- [TiO(H2O)5]^2+ + NH2OH <=> [Ti(NH2O)(OH)(H2O)4]^2+ + H2O (aqueous), ligand, in any protonation state: hydroxylamine: LC-ωPBE-D3(BJ)/SMD//B3LYP-D4 with no outer waters (remark: not checked against measurements, and ωB97M-V/SMD's mean absolute error on binding constants is 8.1 log units) base-10 logarithm of the equilibrium constant at 25 °C 7.9
- gallium nitride, manganese substitutional on gallium (Mn_Ga), spin magnetic moments of 2 and 3 μB in charge states +2 and +1, respectively: DD-r²SCAN (remark: such values missed their lab check) vertical emission energy for radiative capture of an electron by the defect in charge state +2 2.34 eV, vertical absorption energy for exciting a valence band electron to the defect at charge +2 1.35 eV
- the gas-phase reaction [YBr3]2 → 2 YBr3: ωB97M-V//PBE0-D3(BJ) (remark: not checked against measurements) enthalpy change of dissociation at 298 K 201.3 kJ mol⁻¹, Gibbs free energy change of the reaction at 298 K and 1 bar 149 kJ mol⁻¹, Gibbs free energy change of the reaction at 500 K and 1 bar 110 kJ mol⁻¹, Gibbs free energy change of the reaction at 700 K and 1 bar 71 kJ mol⁻¹
- amorphous In-Ga-O with In:Ga = 1:2, O atom (bonded to 2 In and 1 Ga; 1.64 Å from the defect) at an O vacancy (charge +2; the missing O was bonded to 1 In and 2 Ga; nearest metals Ga at 1.7 Å, Ga at 1.9 Å, In at 2.2 Å, In at 3.2 Å and Ga at 3.5 Å): r²SCAN (remark: such values missed their lab check; a learned potential made the glass) ¹⁷O QCC (C_Q) 4.90 MHz, EFG tensor asymmetry 0.51
- gaseous Co(CO)(NO)(SMe2), name: carbonyl(dimethyl sulfide)(nitrosyl)cobalt: ωB97M-V//ωB97X-D3(BJ) (remark: spin-contaminated) proportion of N 2p character in the extra electron's orbital in the optimised anion structure 44 %, proportion of O 2p character in the extra electron's orbital in the optimised anion structure 36 %, proportion of C 2p character in the extra electron's orbital in the optimised anion structure 12 %, fraction of the relaxed anion's excess-electron orbital outside the occupied free-atom shells 7 %, RMS radius of the excess-electron orbital in the relaxed anion 2.0 Å
- reaction Ru(tmm)(CO)3(g) + 2 N2H4(g) → Ru(s) + 4 HCN(g) + 3 CO(g) + 5 H2(g), tmm: trimethylenemethane: rev-vdW-DF2 (remark: this method missed its lab check, putting depositions too far uphill) electronic energy change of the reaction, ΔE 7.03 eV, thermodynamic driving force as ΔG of reaction at 200 °C, each gas at 1 bar -0.49 eV, thermodynamic driving force as ΔG of reaction at 300 °C, each gas at 1 bar -1.74 eV, thermodynamic driving force as ΔG of reaction at 400 °C, each gas at 1 bar -3.01 eV
- diamond cubic Si [Fd-3m], As on Si's site next to Se on Si's site, net spin 0 μB at charge +1 and 1 μB at charge 0: DD-r²SCAN (remark: such values missed their lab check) Franck–Condon energy EFC in final charge state +1, from the ground-state geometry of initial charge state 0 0.04 eV, mean number of phonons emitted (Huang–Rhys factor) on relaxing in charge state +1 from the charge 0 geometry 1.2, effective harmonic phonon energy of the q = +1 potential energy curve in the +1/0 configuration coordinate diagram 32 meV, Franck–Condon energy EFC in final charge state 0, from the ground-state geometry of initial charge state +1 0.03 eV, mean number of phonons emitted (Huang–Rhys factor) on relaxing in charge state 0 from the charge +1 geometry 1.1, effective harmonic phonon energy of the q = 0 potential energy curve in the +1/0 configuration coordinate diagram 30 meV
- Sn(NMe2)4 adsorbed on fluorinated monoclinic HfO2(-111), with 18.3 F per nm², coverage 0.76 × 10¹⁴ cm⁻², molecular state: r²SCAN+rVV10 (remark: the surface is metastable, as it has a lower form; a bond of the surface opens) Q_Bader(adsorbate), net 0.35 e, vacuum energy level shift on adsorption -2.65 eV
- the transition state of the gas-phase silylation SiH(N(CH3)2)3 + SiH4 → CH3N(CH3)SiH(SiH3)N(CH3)CH3 + HN(CH3)2, singlet path: ωB97X-D3(BJ) bond-breaking Si···N distance 1.89 Å, Mayer bond index of the breaking Si···N bond 0.69, bond-breaking H···Si distance 2.36 Å, Mayer bond index of the breaking H···Si bond 0.28, Si–Si distance of the bond being formed 3.02 Å, Mayer bond order of the forming Si-Si bond 0.45
- bare Mo(110), HfCl4 adsorbed on a full inhibitor layer of bis(dimethylamino)dimethylsilane (bound by SiMe2(NMe2)2 → SiC6H17N2* + ½ H2; 2.0 per nm²), less one molecule per cell,, 1.54 nm² cell: rev-vdW-DF2//r²SCAN+rVV10 (remark: not checked against measurements) energy of molecular adsorption, with negative values meaning bound -2.64 eV
- CH2CHC adsorbed on Si-terminated Mo3Si(110): RPBE//rev-vdW-DF2 (remark: the same calculation in rev-vdW-DF2 missed its lab check) E_f (vs. CH4(g), H2(g)) 3.95 eV
- perovskite compound NaTaO3, single-domain Pnma film, (001) epitaxy, isotropic in-plane strain -1%, pseudocubic b ≥ a, lattice vectors held fixed, 0 K: r²SCAN+rVV10 with PBEsol's Born charges and ε∞ (remark: this method missed its lab check; the soft mode is very sensitive to the pseudopotentials) large-signal out-of-plane permittivity over ±1 MV/cm 144, out-of-plane induced polarization at 1 MV/cm 12.67 μC cm⁻², electrostatic energy density stored at 1 MV/cm along the film normal 5.67 J/cm³